Simulation summary

formula; case; functional; remark; result
α-cristobalite SiO2(101) with 4.9 single silanols per nm²; etch step (*O)Si(CH3)3 + HF(g) + NH3(g) → *OH + NH3(g) + SiF(CH3)3(g) (HF breaking the last Si-O back bond, with NH3 as the proton's relay), 1.63 nm² cell; RPBE//r2SCAN+rVV10; "r2SCAN+rVV10 missed its lab check on barriers; a higher saddle may lie on the way; a lower path may exist; other bonds change too; the saddle covers only a later part of the step"; "ΔE‡ relative to the adsorbed reactants 1.50 eV; E(TS) − E(separated reactants) 0.65 eV; overall Ea (max. rise from any state to a later one, incl. desorption) 1.50 eV"
clean Si(001)-2×1 with rebonded SB steps; reaction SiH4(g) → SiH3* + H* (dissociative adsorption) at the two atoms of the upper terrace's last dimer (bare Si and bare Si), 4.73 nm² cell; r2SCAN+rVV10; "this method missed its lab check on barriers; the steps were kept buckled, though a level form with spins is lower in some methods"; "forward reaction barrier from the adsorbed state 0.38 eV; apparent activation energy (TS relative to the separated reactants) -0.06 eV; reverse reaction barrier 2.08 eV; overall activation energy, largest rise from any state to a later one 0.38 eV"